Formula & Space group & Theory & Remark & Mixing enthalpy with respect to P4mm KNaCd$_2$Bi$_2$ and P4mm KNaCd$_2$As$_2$ [meV per atom] \\
\hline
KNaCd2BiAs & Imm2 & HSE06 hybrid DFT & doubtful: it includes the strain energy of another functional's geometry & 13.99 \\